First-principles data

one Ni atom on a free-standing trigonal-prismatic (1H) MoSe2 monolayer lacking one Se atom in the upper face and the Se atom directly beneath it
functional: r2SCAN+rVV10
remark: this method missed its lab check
adsorption energy at the most stable site, relative to the isolated atom (positive = bound): 3.89 eV
most favorable site energy measured from bulk nickel: 0.95 eV
energy of the lowest-energy site referenced to the adatom on the pristine sheet: -1.05 eV